Computed values

With r2SCAN, we obtain for bismuth interstitial in hydrogenated SiCN glass, 39 at.% hydrogen (charge state q = 0, arithmetic mean over cells) (remark: the glass is a bond-switching model; charge or spin leaves the guest in some cells; an electronic state is unsure) a net spin moment (at the transition state of migration) of 2 μB.
Calculations on Ni(CH2CHCH2)Cp adsorbed on Ni/Si-terminated NiSi(010) (axes b < a < c) with optB88-vdW//rev-vdW-DF2 (remark: the same calculation in rev-vdW-DF2 missed its lab check on binding energies) yield a harmonic free energy of adsorption at 10 Pa (200 °C) of -1.10 eV, a harmonic free energy of adsorption at 10 Pa (300 °C) of -0.79 eV and a harmonic free energy of adsorption at 10 Pa (400 °C) of -0.49 eV.
Calculations on the gas-phase ligand exchange Ir(EtCp)(CO)2 + AlH3 → IrH(CO)2 + AlH2(EtCp) with ωB97X-D3(BJ) yield a reaction entropy at 298 K and 1 bar of 45.6 J/(mol K) and a zero-point contribution to the reaction enthalpy of 4.1 kJ/mol.
With HSE06 on r2SCAN geometries, we obtain for AlAs:Si (F-43m, N_Si = 6.8×10²⁰ cm⁻³, 3.12% of Al sites) (periodic neutral impurities, r2SCAN lattice of the undoped host, spin-orbit coupling neglected) (remark: not checked against measurements) a Fermi level above the conduction band edge of 0.308 eV.